{"compound": "triclinic C7H10B2O5", "space_group": "P-1, triclinic", "method": "r2SCAN+rVV10", "2p-projected electron count per O site in the occupied bands": 4.8, "band center ε_2p − E_VBM of occupied O states [eV]": -4.27}
{"compound": "monoclinic Cs3Au3Tl", "space_group": "C2/m, monoclinic", "method": "DFT (r2SCAN)", "5p-projected electron count per Cs site in the occupied bands": 5.9, "Cs 5p-band center vs. EF (occupied states) [eV]": -10.35, "5d-projected electron count per Au site in the occupied bands": 9.9, "Au 5d-band center vs. EF (occupied states) [eV]": -4.04, "6s-projected electron count per Tl site in the occupied bands": 1.8, "Tl 6s-band center vs. EF (occupied states) [eV]": -6.36}
{"compound": "orthorhombic Nb6VAu", "space_group": "Cmmm, orthorhombic", "method": "DFT (r2SCAN)", "4d-projected electron count per Nb site in the occupied bands": 4.3, "Nb 4d-band center vs. EF (occupied states) [eV]": -1.83, "3d-projected electron count per V site in the occupied bands": 3.9, "V 3d-band center vs. EF (occupied states) [eV]": -1.22, "5d-projected electron count per Au site in the occupied bands": 9.4, "Au 5d-band center vs. EF (occupied states) [eV]": -5.62}
{"compound": "rhombohedral Y3Au4", "space_group": "R-3, rhombohedral", "method": "DFT (r2SCAN)", "4d-projected electron count per Y site in the occupied bands": 2.1, "Y 4d-band center vs. EF (occupied states) [eV]": -2.71, "5d-projected electron count per Au site in the occupied bands": 9.6, "Au 5d-band center vs. EF (occupied states) [eV]": -5.02}
{"compound": "monoclinic CsRbMnBr4", "space_group": "P21/m, monoclinic", "method": "r2SCAN+U+rVV10", "5p-projected electron count per Cs site in the occupied bands": 6.0, "band center ε_5p − E_VBM of occupied Cs states [eV]": -7.11, "4p-projected electron count per Rb site in the occupied bands": 6.0, "band center ε_4p − E_VBM of occupied Rb states [eV]": -9.74, "3d-projected electron count per Mn site in the occupied bands": 5.2, "band center ε_3d − E_VBM of occupied Mn states [eV]": -2.99}
{"compound": "trigonal InAlF6", "space_group": "P-31c, trigonal", "method": "DFT (r2SCAN)", "2p-projected electron count per F site in the occupied bands": 5.7, "band center ε_2p − E_VBM of occupied F states [eV]": -1.47}
{"compound": "Ta2O3(TeO3)2", "space_group": "P21/c", "method": "DFT (r2SCAN)", "5d-projected electron count per Ta site in the occupied bands": 2.3, "band center ε_5d − E_VBM of occupied Ta states [eV]": -3.67, "5s-projected electron count per Te site in the occupied bands": 1.3, "band center ε_5s − E_VBM of occupied Te states [eV]": -7.59, "5p-projected electron count per Te site in the occupied bands": 1.8, "band center ε_5p − E_VBM of occupied Te states [eV]": -3.87}
{"compound": "cubic TiAl12", "space_group": "Im-3, cubic", "method": "DFT (r2SCAN)", "3d-projected electron count per Ti site in the occupied bands": 3.2, "Ti 3d-band center vs. EF (occupied states) [eV]": -1.62, "3p-projected electron count per Al site in the occupied bands": 2.1, "Al 3p-band center vs. EF (occupied states) [eV]": -3.81}
{"compound": "monoclinic Sr2YbMoO6", "space_group": "P21/c, monoclinic", "method": "r2SCAN+U", "2p-projected electron count per O site in the occupied bands": 5.0, "band center ε_2p − E_VBM of occupied O states [eV]": -3.72}
{"compound": "monoclinic C16H8F6O2", "space_group": "P21/c, monoclinic", "method": "r2SCAN+rVV10", "2p-projected electron count per F site in the occupied bands": 5.1, "band center ε_2p − E_VBM of occupied F states [eV]": -6.19}
{"compound": "stannite Cu2CoGeSe4", "method": "DFT (r2SCAN)", "3d-projected electron count per Cu site in the occupied bands": 9.7, "band center ε_3d − E_VBM of occupied Cu states [eV]": -2.08, "3d-projected electron count per Co site in the occupied bands": 7.5, "band center ε_3d − E_VBM of occupied Co states [eV]": -2.80, "4s-projected electron count per Ge site in the occupied bands": 1.4, "band center ε_4s − E_VBM of occupied Ge states [eV]": -9.89}
{"compound": "monoclinic Tl3YU2Se6", "space_group": "C2/m, monoclinic", "method": "r2SCAN+rVV10", "6s-projected electron count per Tl site in the occupied bands": 1.9, "band center ε_6s − E_VBM of occupied Tl states [eV]": -5.63, "6p-projected electron count per Tl site in the occupied bands": 0.9, "4d-projected electron count per Y site in the occupied bands": 1.8, "6d-projected electron count per U site in the occupied bands": 2.0, "5f-projected electron count per U site in the occupied bands": 3.1}